{"formula": "LiWSiN3", "sg": "P63mc", "xc": "r2SCAN", "density [g/cm³]": 7.42, "cohesive energy [eV/atom]": 5.79}
{"formula": "lithium nickelate", "sg": "P21/c", "xc": "r2SCAN", "density [g/cm³]": 4.86, "energy above competing phases [meV/atom]": 0, "cohesive energy [eV/atom]": 4.53, "experiment": "LiNiO2 (layered, R-3m): density = 4.8 g/cm³ (theoretical (crystallographic) density)"}
{"formula": "Ra2SrHf3O9", "sg": "P21/c", "xc": "r2SCAN", "density [g/cm³]": 9.24, "energy above competing phases [meV/atom]": 11, "cohesive energy [eV/atom]": 6.88}
{"formula": "AlWO4", "sg": "C2/m", "xc": "r2SCAN", "density [g/cm³]": 7.69, "energy above competing phases [meV/atom]": -16, "cohesive energy [eV/atom]": 6.53, "experiment": "density = 7.69 g/cm³ (single crystal)"}
{"formula": "Si12O23", "sg": "C2", "xc": "r2SCAN", "density [g/cm³]": 2.20, "energy above competing phases [meV/atom]": 28, "cohesive energy [eV/atom]": 6.42}
{"formula": "rocksalt calcium sulphide", "xc": "r2SCAN+rVV10", "density [g/cm³]": 2.62, "energy above competing phases [meV/atom]": -399, "cohesive energy [eV/atom]": 5.13, "experiment": "density = 2.58 g/cm³ (oldhamite, specific gravity), cohesive energy = 222 kcal/mol (six-coordinate structure)"}
{"formula": "Tl3InBrCl3", "sg": "R3m", "xc": "r2SCAN+rVV10", "density [g/cm³]": 6.75, "energy above competing phases [meV/atom]": 28, "cohesive energy [eV/atom]": 2.97}
{"formula": "matlockite-type bismuthyl iodide", "xc": "r2SCAN+D4", "density [g/cm³]": 7.83, "experiment": "density = 7.92 g/cm³"}
{"formula": "KGaF3", "sg": "P-31m", "xc": "r2SCAN", "density [g/cm³]": 2.54, "energy above competing phases [meV/atom]": 74, "cohesive energy [eV/atom]": 4.04}
{"formula": "Os2Pt", "sg": "R-3m", "xc": "r2SCAN", "density [g/cm³]": 22.08, "energy above competing phases [meV/atom]": 31, "cohesive energy [eV/atom]": 7.28, "states at Fermi level [per eV per atom]": 0.89}
{"formula": "LaCu3PO", "sg": "P4/nmm", "xc": "r2SCAN+rVV10", "density [g/cm³]": 6.91, "energy above competing phases [meV/atom]": 17, "cohesive energy [eV/atom]": 5.16, "states at Fermi level [per eV per atom]": 0.29}
{"formula": "BaBiPo8", "sg": "I4mm", "xc": "r2SCAN+rVV10", "density [g/cm³]": 8.72, "cohesive energy [eV/atom]": 2.75, "states at Fermi level [per eV per atom]": 0.395}
{"formula": "La2Ge", "sg": "I4/mcm", "xc": "PBE", "density [g/cm³]": 6.30, "energy above competing phases [meV/atom]": 89, "cohesive energy [eV/atom]": 4.62, "states at Fermi level [per eV per atom]": 1.33}
{"formula": "PdPt3S4", "sg": "Fmmm", "xc": "r2SCAN", "density [g/cm³]": 9.09, "energy above competing phases [meV/atom]": 1, "cohesive energy [eV/atom]": 4.64}
{"formula": "MgGa2Br8", "sg": "C2/m", "xc": "r2SCAN+rVV10", "density [g/cm³]": 3.96, "energy above competing phases [meV/atom]": 7, "cohesive energy [eV/atom]": 2.93}
{"formula": "Ru2BeAl", "sg": "Fm-3m", "xc": "PBE", "density [g/cm³]": 8.01, "energy above competing phases [meV/atom]": 114, "cohesive energy [eV/atom]": 5.49, "states at Fermi level [per eV per atom]": 0.91}